First-principles data

With r²SCAN+rVV10, we obtain for a (001)-oriented surface of Sb₂S₃ in P-1, #2 (top layer S, then S and Sb) a direction-averaged surface stress (tensile positive) of -0.1 N/m.
Calculations on a (221)-oriented surface of Co₅Ge₃ (cobalt germanide) in Cmmm, #65 (top layer CoGe, then Co₃Ge) with r²SCAN yield a direction-averaged surface stress (tensile positive) of 2.9 N/m.
With r²SCAN, we obtain for a (311)-oriented surface of C15 Rh₂Eu (top layer half a layer of Rh, then Eu) a direction-averaged surface stress (tensile positive) of 1.8 N/m.
With r²SCAN, we obtain for a (10-11)-oriented surface of intermetallic Au₃In₂ in P-3m1, #164 (top layer Au, then AuIn₂) a direction-averaged surface stress (tensile positive) of 0.6 N/m.
Calculations on a (101)-oriented surface of intermetallic La₅Tl₃ in I4/mcm, #140 (top layer La, then Tl) with r²SCAN yield a direction-averaged surface stress (tensile positive) of 0.3 N/m.
With r²SCAN, we obtain for a (010)-oriented surface of intermetallic SrAu₂Al₃ in C2/m, #12 (top layer SrAu₂Al₃, then SrAu₂Al₃) a direction-averaged surface stress (tensile positive) of 1.4 N/m.
Calculations on a (100)-oriented surface of intermetallic TiRhIrZn in F-43m, #216 (top layer half a layer of TiZn, then RhIr) with r²SCAN yield a direction-averaged surface stress (tensile positive) of 4.3 N/m.
Calculations on a (110)-oriented surface of BaSr₃Bi₂O (barium strontium bismuth oxide) in I4mm, #107 (top layer half a layer of Sr, then BaSrBi₂O) with r²SCAN+rVV10 yield a direction-averaged surface stress (tensile positive) of 0.3 N/m.
With r²SCAN, we obtain for a (10-1)-oriented surface of Ba₂MgO₃ (barium magnesium oxide) in C2/c, #15 (top layer BaMg, then BaO₂) a direction-averaged surface stress (tensile positive) of 0.5 N/m.
With r²SCAN, we obtain for a (010)-oriented surface of intermetallic LaNi₃In₆ in Pmmn, #59 (top layer half a layer of In, then half a layer of In, Ni, LaNiIn₂, Ni, 2 In, 2 In and Ni) a direction-averaged surface stress (tensile positive) of 1.0 N/m.
With r²SCAN, we obtain for a (10-11)-oriented surface of HgCd₂O₃ (mercury cadmium oxide) in R-3m, #166 (top layer half a layer of O, then Cd) a direction-averaged surface stress (tensile positive) of 0.2 N/m.
Calculations on a (010)-oriented surface of HgAg₂GeSe₂S₂ in Fmm2, #42 (top layer half a layer of Ag, then Se) with r²SCAN+rVV10 yield a direction-averaged surface stress (tensile positive) of 0.4 N/m.
With r²SCAN, we obtain for a (01-12)-oriented surface of intermetallic Sr₃Ag₂Al₇ in R-3m, #166 (top layer AgAl₂, then Sr) a direction-averaged surface stress (tensile positive) of 0.9 N/m.
Calculations on a (111)-oriented surface of B2 GaRu in Pm-3m, #221 (top layer half a layer of Ru, then Ga) with r²SCAN yield a direction-averaged surface stress (tensile positive) of 2.2 N/m.
Calculations on a (001)-oriented surface of intermetallic Ca₄MgRh in C2/c, #15 (top layer Ca, then Ca and MgRh) with r²SCAN yield a direction-averaged surface stress (tensile positive) of 0.4 N/m.
With r²SCAN+rVV10, we obtain for a (0001)-oriented surface of Sr₅As₃H in P6₃/mcm, #193 (top layer half a layer of Sr₂H, then Sr₃As₃) a direction-averaged surface stress (tensile positive) of -0.1 N/m.
Calculations on the (110) surface of MgZnSe2 in I-42d (ending in MgZnSe2 over MgZnSe2) with r²SCAN+rVV10 yield a direction-averaged surface stress (tensile positive) of 0.2 N/m.
Calculations on a (100)-oriented surface of intermetallic Fe₃Pt in Fm-3m, #225 (top layer half a layer of Fe, then FePt) with r²SCAN yield a direction-averaged surface stress (tensile positive) of 1.8 N/m.
With r²SCAN, we obtain for the (101) surface of LaCo2As2 in I4/mmm (ending in As over Co) a direction-averaged surface stress (tensile positive) of 1.8 N/m.
Calculations on a (10-11)-oriented surface of intermetallic Li₃Al₂ in R-3m, #166 (top layer Li, then Al) with r²SCAN yield a direction-averaged surface stress (tensile positive) of 1.1 N/m.
With r²SCAN, we obtain for the (001) surface of In2Cr3O8 in C2/m (ending in half a plane of O over half a plane of Cr, half a plane of O and In) a direction-averaged surface stress (tensile positive) of 1.0 N/m.
With r²SCAN, we obtain for the (001) surface of LaMnCoGe2 in I-4m2 (ending in half a plane of La over Ge) a direction-averaged surface stress (tensile positive) of 0.9 N/m.
Calculations on the (114) surface of Mg4TeSe2S in P-4m2 (ending in Mg2Se over TeS) with r²SCAN+rVV10 yield a direction-averaged surface stress (tensile positive) of 0.1 N/m.
With r²SCAN+rVV10, we obtain for a (10-10)-oriented surface of LaPdSb (lanthanum palladium antimonide) in P6₃/mmc, #194 (top layer half a layer of La, then PdSb) a direction-averaged surface stress (tensile positive) of -0.4 N/m.
With r²SCAN+rVV10, we obtain for the (10-10) surface of Cs2CeCl6 in P-3m1 (ending in CsCl over 2 Cl) a direction-averaged surface stress (tensile positive) of -0.1 N/m.
Calculations on a (0001)-oriented surface of GeNb₃O₆ in P6₃/mcm, #193 (top layer half a layer of Ge, then 3 O) with r²SCAN yield a direction-averaged surface stress (tensile positive) of 0.1 N/m.
With r²SCAN, we obtain for a (110)-oriented surface of Dy₃SnC (dysprosium tin carbide) in Pm-3m, #221 (top layer half a layer of Dy, then DySnC) a direction-averaged surface stress (tensile positive) of 1.5 N/m.
With r²SCAN, we obtain for a (101)-oriented surface of Nd2CuO4-type PdLa₂O₄ (top layer half a layer of O, then La) a direction-averaged surface stress (tensile positive) of 0.1 N/m.
Calculations on a (001)-oriented surface of intermetallic BaAl₄ in I4/mmm, #139 (top layer half a layer of Ba, then Al) with r²SCAN yield a direction-averaged surface stress (tensile positive) of 1.2 N/m.
Calculations on a (001)-oriented surface of intermetallic RhIn₃ in P4₂/mnm, #136 (top layer In, then RhIn) with r²SCAN yield a direction-averaged surface stress (tensile positive) of 0.2 N/m.
With r²SCAN, we obtain for a (10-11)-oriented surface of SrAl₂Si₂ (strontium aluminum silicide) in P-3m1, #164 (top layer Al, then Si) a direction-averaged surface stress (tensile positive) of 0.3 N/m.
Calculations on a (001)-oriented surface of intermetallic CoBi₃ in P2₁/c, #14 (top layer Bi, then Bi and CoBi) with r²SCAN+rVV10 yield a direction-averaged surface stress (tensile positive) of 0.5 N/m.